Simulation summary

We ran r2SCAN with semicore states on the 14 Ga atoms in amorphous phase of In-Ga-Zn-O with 3:1:1 cation stoichiometry (defect-free, melt-quenched sample 8) (remark: such values missed their lab check; a learned potential made the glass) and found that its average magnitude of the ⁷¹Ga quadrupole coupling constant C_Q over all Ga atoms is 16.8 MHz, its average absolute ⁷¹Ga NQCC (C_Q) across the 8 sites bonded to 4 O atoms is 15.6 MHz and its average absolute ⁷¹Ga NQCC (C_Q) across the 5 sites bonded to 5 O atoms is 18.3 MHz.

When the 60 Ga atoms in non-crystalline Ga-Zn oxide of metal composition Ga:Zn = 5:1 (defect-free, melt-quenched sample 8) is calculated with r2SCAN with semicore states (remark: such values missed their lab check; a learned potential made the glass), the average magnitude of the ⁷¹Ga quadrupole coupling constant C_Q over all Ga atoms is 16.6 MHz, the average absolute ⁷¹Ga NQCC (C_Q) across the 33 sites bonded to 4 O atoms is 16.6 MHz and the average absolute ⁷¹Ga NQCC (C_Q) across the 25 sites bonded to 5 O atoms is 16.4 MHz.

We ran LAK on r2SCAN geometries on the 48 Ga atoms in amorphous phase of In-Ga-Zn-O with 1:4:1 cation stoichiometry (defect-free, melt-quenched sample 5) (remark: such values missed their lab check; a learned potential made the glass) and found that its average magnitude of the ⁷¹Ga quadrupole coupling constant C_Q over all Ga atoms is 15.8 MHz, its average absolute ⁷¹Ga NQCC (C_Q) across the 30 sites bonded to 4 O atoms is 16.2 MHz and its average absolute ⁷¹Ga NQCC (C_Q) across the 17 sites bonded to 5 O atoms is 15.5 MHz.